r2SCAN+rVV10 gives HfZrCl2 [R3m] a plasmonic quality −ε1/ε2 at 633 nm of 0.00 and a reflectance at 633 nm of 31 %.
r²SCAN predicts that YHI [R-3m] has a plasmonic quality −ε1/ε2 at 633 nm of 0.00, a reflectance at 633 nm of 29 % and a transmittance of daylight through a film 10 nm thick of 47 %.
r2SCAN+rVV10 predicts that RbCd4As3 [R-3m] has a plasmonic quality −ε1/ε2 at 633 nm of 0.00, a reflectance at 633 nm of 34 %, a transmittance of daylight through a film 10 nm thick of 48 %, a contrast of the reflectance between polarisations at 633 nm of 1 points, a mean ε2 of the transitions between bands from 800 to 2500 nm of 3.6 and a mean absorption of a small sphere in water from 700 to 1350 nm of 2.4 μm² per μm³.
r²SCAN gives TaP [I41md] a plasmonic quality −ε1/ε2 at 633 nm of 0.00, a reflectance at 633 nm of 47 %, a transmittance of daylight through a film 10 nm thick of 24 %, a contrast of the reflectance between polarisations at 633 nm of 2 points and a redness a* less yellowness b* of -1.
r2SCAN+rVV10 gives rock-salt SnTe a plasmonic quality −ε1/ε2 at 633 nm of 0.76, a reflectance at 633 nm of 80 %, a transmittance of daylight through a film 10 nm thick of 12 % and a contrast of the reflectance between polarisations at 633 nm of 0 points.
r²SCAN predicts that MoCrB2 [I-4m2] has a plasmonic quality −ε1/ε2 at 633 nm of 0.17, a reflectance at 633 nm of 60 % and a ratio of the second-greatest to the greatest of the three principal plasma energies of 0.95.
r2SCAN+rVV10 predicts that Sr3Au2Zn2P4 [P-3m1] has a plasmonic quality −ε1/ε2 at 633 nm of 0.00, a reflectance at 633 nm of 37 %, a transmittance of daylight through a film 10 nm thick of 36 % and a contrast of the reflectance between polarisations at 633 nm of 6 points.
r²SCAN gives ZrIr3B [Pm-3m] a plasmonic quality −ε1/ε2 at 633 nm of 0.00, a reflectance at 633 nm of 39 %, a transmittance of daylight through a film 10 nm thick of 32 %, a contrast of the reflectance between polarisations at 633 nm of 0 points, a mean ε2 of the transitions between bands from 800 to 2500 nm of 37.3 and a mean absorption of a small sphere in water from 700 to 1350 nm of 5.9 μm² per μm³.
r2SCAN+rVV10 gives Lu4RhI5 [C2/m] a plasmonic quality −ε1/ε2 at 633 nm of 0.00, a reflectance at 633 nm of 24 %, a transmittance of daylight through a film 10 nm thick of 64 %, a contrast of the reflectance between polarisations at 633 nm of 10 points, a mean ε2 of the transitions between bands from 800 to 2500 nm of 2.9 and a mean absorption of a small sphere in water from 700 to 1350 nm of 4.8 μm² per μm³.
r²SCAN gives pilsenite (Bi4Te3) a plasmonic quality −ε1/ε2 at 633 nm of 0.37, a reflectance at 633 nm of 75 % and a transmittance of daylight through a film 10 nm thick of 9 %.
r2SCAN+rVV10 predicts that HfZr3OCl4 [R3m] has a plasmonic quality −ε1/ε2 at 633 nm of 0.00 and a reflectance at 633 nm of 34 %.
r²SCAN predicts that LuPdAs [P-62m] has a plasmonic quality −ε1/ε2 at 633 nm of 0.00, a reflectance at 633 nm of 48 %, a transmittance of daylight through a film 10 nm thick of 28 %, a contrast of the reflectance between polarisations at 633 nm of 2 points, a mean ε2 of the transitions between bands from 800 to 2500 nm of 10.5 and a mean absorption of a small sphere in water from 700 to 1350 nm of 3.0 μm² per μm³.